DFT results

RPBE//rev-vdW-DF2 gives the reaction CHC(O)CHC(O)O* + O* → CC(O)CHC(O)O* + OH* on Rh(100) a transition-state energy relative to the separately adsorbed reactants of 1.09 eV.